First-principles data

crystal  case  theory  longest Pd–X distance (X = first-shell neighbor) [Å]  relative change in the (100) interplanar spacing [%]
α-TiPd  +1.2% biaxial strain in the (100) plane  DFT-r2SCAN  2.919  -1.194